Simulation summary

beta-Mg₃As₂, temperature: 900, bands: hse06, carriers: electrons, doping: 19
functional: r²SCAN's bands fitted to HSE06's (with spin-orbit coupling)
input bandgap (HSE06+SOC): 1.49 eV

thallium copper zirconium sulfide TlCuZrS₃ [No. 63], temperature: 900, bands: hse06, carriers: electrons, doping: 19
functional: r²SCAN's bands fitted to HSE06's (with spin-orbit coupling)
input bandgap (HSE06+SOC): 1.54 eV

HgZnGeTe₄ [No. 82], temperature: 600, bands: hse06, carriers: electrons, doping: 19
functional: r²SCAN's bands fitted to HSE06's (with spin-orbit coupling)
input bandgap (HSE06+SOC): 0.70 eV

Tl2ZnSiTe4 [I-42m], temperature: 600, bands: hse06, carriers: holes, doping: 19
functional: r²SCAN's bands fitted to HSE06's (with spin-orbit coupling)
input bandgap (HSE06+SOC): 0.74 eV

cadmium arsenide CdAs₂ [No. 98], temperature: 900, bands: hse06, carriers: electrons, doping: 19
functional: r²SCAN's bands fitted to HSE06's (with spin-orbit coupling)
input bandgap (HSE06+SOC): 0.93 eV

zinc molybdenum oxide Zn₂Mo₃O₈ [No. 186]
functional: r²SCAN's bands fitted to HSE06's (with spin-orbit coupling)
input bandgap (HSE06+SOC): 2.90 eV

LiZr₃Co₃SnBi₂ [No. 156], temperature: 900, bands: hse06, carriers: holes, doping: 19
functional: r²SCAN's bands fitted to HSE06's (with spin-orbit coupling)
input bandgap (HSE06+SOC): 1.22 eV

zinc gold indium telluride Zn₂AuInTe₄ [No. 31]
functional: r²SCAN's bands fitted to HSE06's (with spin-orbit coupling)
input bandgap (HSE06+SOC): 0.83 eV